AlN, Os atom occupying an Al lattice site (OsAl), charge 0, spin 1/2, about Cs symmetry, nucleus: Os with 4 N at 2.00 to 2.14 Å, part of the defect and with the most spin by r2SCAN on HSE06 geometries (remark: transition-metal guests' couplings missed their lab check; the orbital term is left out, and may be large; the isotropic part lacks core polarization; in a test radical the isotropic part was over 25% off the all-electron value) -> b(¹⁸⁹Os) (with A∥ = a + 2b) 73.4 MHz
HCl-mediated splitting of the Ti–O bond in the Ti(OH)3-OSi(OH)3 cluster model of titanium silicate in aqueous media, 3 further explicit waters, etchant at 1 mol/L, its parts already together, a path on which the metal first binds the new group by LC-ωPBE-D3(BJ)/SMD//B3LYP-D4 (remark: this method missed its lab check; the metal has fewer neighbors than in many solids, so may react far more easily than its film; the metal may hold too few waters; ωB97M-V's barriers on metals are below measured ones; forms with a further bridge, which can be much lower, were left out) -> effective activation Gibbs energy at 25 °C (maximum rise above the lowest preceding minimum, reactants included) 31.6 kJ mol⁻¹, log10 of the pseudo-first-order Eyring rate constant per bond in s⁻¹ at 25 °C and 1 mol/L preassociated etchant 7.3
reaction Ti(N(CH3)2)4* → Ti(N(CH3)2)3* + N(CH3)2* on Si-terminated C54-TiSi2(111) precovered with 7.7 CH3 per nm², 1.82 nm² cell by harmonic transition-state theory on optB88-vdW//rev-vdW-DF2 (remark: the same calculation in rev-vdW-DF2 missed its lab check on clean surfaces' barriers; the barrier may be too high, as the path starts above the reactants' lowest state; the surface itself rearranges; the layer rearranges into a higher form than its reference, and a lower one may exist; may be too fast, as any rise to the separated fragments isn't counted) -> log10 of the reactive uptake coefficient at 300 °C, excluding site blocking by the layer -22.2
gas-phase dissociative ionization e⁻ + SiMe3(OtBu) → SiMe3 + OtBu⁺ (rearranged) + 2 e⁻ by CCSD(T)//ωB97X-D3(BJ) (remark: not checked against measurements) -> 0 K thermochemical limit for the reaction 11.08 eV
gas-phase reaction Ti(CH3)Cl3 + N2H4 → Ti(NH2NH)(CH3)Cl2 + HCl by PBE0-D3(BJ)//ωB97X-D3(BJ) (remark: the same calculation in ωB97M-V missed its lab check on transition metals' reaction enthalpies) -> 298 K reaction enthalpy 23.6 kJ mol⁻¹
4H-SiC [P63mc], complex formed by an Al atom occupying a Si lattice site and a Mg atom occupying a Si lattice site (AlSi–MgSi), 4H polytype, charge 0, spin 3/2, on the hexagonal site of Si and the quasi-cubic site of Si, about Cs symmetry, nucleus: Si with 4 C at 1.85 to 1.89 Å, 3.84 Å from the atom with the most spin, mean of 4 alike by DD-PBE0 on HSE06 geometries -> net spin within the atom's Voronoi cell 0.007 electrons
CdMg3Te4 [P-43m], K atom occupying a Cd lattice site (KCd), an ordered alloy, with the pure elements as reservoirs by HSE06 (remark: a lower state may be missing; not checked against measurements) -> formation energy with the Fermi level at midgap 0.43 eV, q minimizing the formation energy E_f(q) at EF = Eg/2 above the VBM -1 e, defect formation energy of the +1 charge state for EF at the valence band edge 1.21 eV, defect formation energy of the -1 charge state for EF at the valence band edge 1.80 eV
initially bare Cu2O(111), after adsorbing 4.8 HBr per nm², 1.24 nm² cell by r2SCAN+rVV10 (remark: a rebuilt layer, which a real surface needn't reach; from a provisional projection) -> mean ICOHP of the intact back bonds to Cu, O before the modification (surface Cu bonded to 1 Br of the added atoms) -1.29 eV, mean ICOHP of the intact back bonds to Cu, O after the modification (surface Cu bonded to 1 Br of the added atoms) -1.07 eV
6-atom Cu cluster on the clean buckled-dimer Ge(100)-p(2×2) surface, lowest form found, unreacted with the surface by r2SCAN+rVV10 (remark: this method missed its lab check; an atom lies within the surface; includes the cost of raising sunken adatoms to the surface; rests on an intact structure that is metastable against reacting with the surface) -> −E_form per atom of the adsorbed cluster, relative to isolated adatoms (positive = stable) -0.02 eV
bare InP(110) surface, C atom (in CH3; bonded to 3 H, and to In of the surface) of the adsorbed product of the step AlMe3 → AlMe2* + Me*, coverage 0.68 per nm² by HSE06 ΔSCF on r2SCAN+rVV10 geometries (remark: not checked against measurements; the product may have lower forms) -> ΔEB(C 1s) relative to gaseous Me3Al (reference C bound to 3 H and Al) -1.65 eV
HF attack on SiF3-C(SiH3)3 (a cluster representing SiC or SiCO) in water leading to Si–C cleavage, 3 further explicit waters, etchant at 1 mol/L, associative path by PBE0-D3(BJ)/SMD//B3LYP-D4 (remark: this method missed its lab check; the change with temperature is unreliable) -> per-bond log10 TST rate (rate in s⁻¹) for 1 M etchant at T = 80 °C -8.2
Ni(111) (one adatom), reaction Ni* + PF3(g) → Ni(PF3)* at the added Ni atom (originally bonded to 3 Ni), 1.30 nm² cell by RPBE//r2SCAN+rVV10 (remark: not checked against measurements; a state may be metastable) -> ΔE of ligand uptake -0.87 eV
amorphous 5:1:6 indium-gallium-zinc oxide, Ga atom (bonded to 4 O; 2.77 Å from the defect) at interstitial H (charge -1; as a hydroxyl; nearest metals Zn at 2.6 Å, In at 2.7 Å, Ga at 2.8 Å, In at 2.9 Å and In at 2.9 Å) by r²SCAN (remark: not checked against measurements; a learned potential made the glass; it may ionize in a larger cell; metals trap two of the electrons, and in HSE06 such forms are almost never as stable as charge +1; without the cell's charged background, about 0.2 eV higher per unit of positive charge; with the core hole its sign may differ) -> initial-state Ga 1s core-level binding energy shift relative to the Ga average in the defect-free film -0.12 eV, initial-state contribution to the Ga 1s binding energy shift, referenced to the same atom with no defect present 0.03 eV
free-standing (11-20)-cut membrane of corundum-structured Ga2O3 (R-3c) comprising 10 cationic layers, indexed on a 5.0 × 5.0 × 13.4 Å cell, bare by r2SCAN+rVV10 (remark: not checked against measurements) -> surface energy σ (mean of both faces) 1.91 J/m^2, energy referenced to β-phase (C2/m) bulk 229.1 meV per cation, energy of the parent crystal relative to bulk β (C2/m) -1.3 meV per cation, magnitude of the vacuum-level step across the film 0.00 eV
subsurface interstitial B under the Si-terminated tetragonal WSi2(112) surface, 1.2 B atoms/nm², most stable site 2.15 to 4.3 Å deep by rev-vdW-DF2 -> largest host-lattice atomic displacement u_max 0.44 angstrom, lattice distortion energy of the host 1.46 eV
clean iridium (111) surface, ordered monolayer of the phosphonic acid C12H11O3P (R-PO(OH)2 → RPO3H* + ½ H2, R = biphenyl-4-yl), 5.24 molecules per nm², 2 per cell by r2SCAN+rVV10 on rev-vdW-DF2 geometries (remark: this kind of calculation missed its lab check; such changes were mostly too negative) -> work function change upon coating -3.29 eV
the reaction Ti(CH3CH(CH3)O)4* + H* → Ti(CH3CH(CH3)O)3* + CH3CH(CH3)OH* on Si/Ti-terminated Ti5Si3(0001) by harmonic transition-state theory on optB88-vdW//rev-vdW-DF2 (remark: the same calculation in rev-vdW-DF2 missed its lab check on barriers; the program warned about an electronic state; the saddle is only one stage's, and another may be higher; a much lower path may exist; DFT didn't follow the whole path) -> log₁₀(k1/s⁻¹), forward step, per site with θ = 1 for each adsorbed reactant, T = 200 °C -16.0, log₁₀(k1/s⁻¹), forward step, per site with θ = 1 for each adsorbed reactant, T = 300 °C -10.9, log₁₀(k1/s⁻¹), forward step, per site with θ = 1 for each adsorbed reactant, T = 400 °C -7.3, log10 kb (s⁻¹ per site, unit coverages) at 300 °C 0.7
reaction Co(CH3CH(CH2)CH3)(tmeda)Cl* → Co(CH3C(CH2)CH3)(tmeda)Cl* + H* on Al/Co-terminated CoAl(110), tmeda: tetramethylethylenediamine by harmonic transition-state theory on rev-vdW-DF2 (remark: this method missed its lab check on barriers; a bond is so stretched that an adsorbate may be little more than its pieces; the barrier may be far too high, as the path may not begin at the reactant's lowest pose) -> log10 k_fwd (s⁻¹) at 200 °C 6.2, log10 k_fwd (s⁻¹) at 300 °C 7.4, log10 k_fwd (s⁻¹) at 400 °C 8.3, log10 kb (s⁻¹ per site, unit coverages) at 300 °C 4.9
short-circuited Pt(111)/Hf0.5Zr0.5O2(111)/Pt(111) capacitor with the film in the ferroelectric Pca2_1 phase, 6 cation planes thick, ordered alloy, fcc Pt strained to fit the film, abrupt single-domain model, polarization counted from cubic fluorite, with 1/2 O added for each outermost cation at its top interface by PBEsol on r2SCAN+rVV10 geometries (remark: not checked against measurements; an electrode reconstructed; such voltages were far off in lab checks, mostly with the wrong sign) -> built-in potential at zero displacement field (top minus bottom electron barrier) 0.73 V
cubic ZnS (F-43m) with Al on 6.25% of the Zn sites (1.6×10²¹ cm⁻³), periodic array of neutral dopants, at the undoped r2SCAN lattice, no spin-orbit coupling by TASK on r2SCAN geometries (remark: not checked against measurements) -> zone-folding-corrected Fermi velocity ratio vF(doped)/vF(undoped band) 0.99, spectral weight retained by the unfolded band at EF 93 %, fraction of the band's weight on aluminum at the Fermi surface 3.2 %, percentage contribution of the replaced atom to the undoped band at the Fermi level 3.0 %
(V_O + 2F) defect near the interface of orthorhombic Hf0.5Zr0.5O2(100) on an amorphous Al2O3 layer, 0.7 Å into the amorphous Al2O3 from interface 1 by HSE06 (remark: one site in one model) -> total spin moment in charge state +2 0.00 μ_B
the reaction AlCl3* → AlCl2* + Cl* on Al-terminated γ-TiAl(110) precovered with 6.6 I per nm², 1.37 nm² cell by rev-vdW-DF2 (remark: the barrier may be far too high, as the path may not begin at the reactant's lowest pose; the surface itself rearranges; may include a further rebuilding of the surface) -> transition-state Al–Cl bond length for the bond being broken 2.41 angstrom, absolute value of the transition-state imaginary frequency, frozen slab 42 1/cm, net Bader charge of the adsorbate at the transition state -0.17 e, ZPVE correction to the forward barrier height -0.01 eV
alpha-Al2O3 [R-3c], complex formed by a Ca atom occupying an Al lattice site and a Hf atom occupying an Al lattice site (CaAl–HfAl), charge 0, atom: Ca with 6 O at 2.06 to 2.36 Å, part of the defect by HSE06 ΔSCF on r2SCAN geometries (remark: such values missed their lab check, which had only other elements) -> Ca 2p XPS chemical shift vs. Ca on the Al site (q = -1) 0.62 eV
ZrHfO4 [Pc], Ag atom occupying a Hf lattice site (AgHf), net spin 1 μB at charge -2 and 0 μB at charge -3 by HISS -> configuration coordinate displacement ΔQ for the -2/-3 transition 2.11 amu^½ Å, largest single-atom relaxation between charge states -2 and -3 0.18 angstrom
alpha-quartz SiO2 [P3221], Ge on Si's site next to S on O's site, in its lowest form at each charge by DD-r2SCAN (remark: the supercell may bias an open shell's anisotropy; not checked against measurements) -> slope of defect formation energy vs. (001) biaxial tensile strain, charge state +1, Fermi level at VBM -60 meV/%, strain sensitivity of the defect formation energy under [100] uniaxial tensile stress, signed minimum over orientations (q = +1, Fermi level at VBM) -60 meV/%, strain coefficient of the formation energy (tension positive) for uniaxial loading along [100] with free lateral relaxation, most positive over orientations, charge +1, Fermi level at EV -8 meV/%
Re(0001) with 3.8×10¹⁴ Br/cm² on its terrace, etch step *ReBr3 + *Br → ReBr4(g) (the Re is an adatom, and takes Br from the terrace), 1.05 nm² cell by RPBE//r2SCAN+rVV10 (remark: not checked against measurements; other bonds change too) -> reaction energy with the adsorbed products as the final state 0.27 eV
a-Ga-Zn-O (cation ratio Ga:Zn = 5:1), Ga atom (bonded to 4 O at 1.79 to 1.87 Å), defect-free, quenched sample 7 by HSE06 on r2SCAN geometries (remark: such values missed their lab check; a learned potential made the glass) -> nuclear quadrupole coupling constant C_Q of ⁷¹Ga -17.4 MHz
amorphous In-Ga-Zn oxide (In:Ga:Zn = 1:4:1), O atom (bonded to 1 In and 2 Ga; to 2 Ga without the defect; 3.13 Å from the defect) at an O vacancy holding one H (charge -1; as H on metal; the missing O was bonded to 3 Ga; nearest metals Ga at 1.5 Å, Ga at 2.1 Å, Ga at 2.4 Å, Ga at 3.7 Å and Ga at 3.8 Å) by LAK on r2SCAN geometries (remark: such values missed their lab check; a learned potential made the glass; metals trap two of the electrons, and in HSE06 such forms are almost never as stable as charge +1) -> nuclear quadrupole coupling constant C_Q of ¹⁷O 5.30 MHz
the reaction Rh(hfac)(CO)2* → Rh(hfac)(CO)* + CO* on Rh(211) precovered with 10.1 H per nm², 1.78 nm² cell, hfac: hexafluoroacetylacetonate by optB88-vdW//rev-vdW-DF2 (remark: the same calculation in rev-vdW-DF2 missed its lab check on clean surfaces' barriers) -> intrinsic activation energy of the surface step, from the adsorbed reactant 0.06 eV, ETS − E(gas-phase reactant) -2.71 eV
atomic S on the stepped (321) facet of Mo, 1.8 S atoms/nm², most stable site by RPBE on rescaled rev-vdW-DF2 geometries (remark: the same calculation in rev-vdW-DF2 missed its lab check on pure metals) -> E_ads(S) vs. H2S(g) − H2(g) (exothermic if < 0) -2.38 eV
an extra Hf atom in amorphous Ru80P20, relaxed from the largest voids, mean over sites by r²SCAN (remark: this method missed its lab check; a learned potential made the glass; other atoms move most in some hops; single hops understate the barrier to diffusion) -> Em of the easiest single hop 1.94 eV
elementary reaction cyclo[C(CH3)CH2CH2CH2CH]_ads → cyclo[C(CH3)CH2CH2CHCH]_ads + H_ads over Al-terminated D023-type ZrAl3(110) by RPBE//rev-vdW-DF2 (remark: the reactant is unbound in this method, so this means little) -> intrinsic activation energy of the surface step, from the adsorbed reactant 1.13 eV